DFT results

CuBr3 in R-3m | B3LYP | calculated band gap 0.78 eV
Mn2Ga2Si in P-3m1, (0001) plane strained biaxially by -3%, remaining dimensions unchanged | DFT-PBEsol | calculated band gap 0.00 eV
CaCu2O2 in I4_1/amd | DFT-HSE06 | calculated band gap 2.85 eV
BaVCoP2 in I-4m2, at 3 GPa | DFT-r2SCAN | calculated band gap 0.00 eV
HfZn3Ga3 in R-3m | DFT-HSE06 | calculated band gap 0.00 eV
Cs2GeCl5Br in I4mm, +1.5% [001] uniaxial strain | HLE17 | calculated band gap 2.37 eV
Mg2Pd2Ga in Immm | DFT-HSE06 | calculated band gap 0.00 eV
Ta2NbSnSe8 in Pmm2 | r²SCAN+rVV10 | calculated band gap 0.00 eV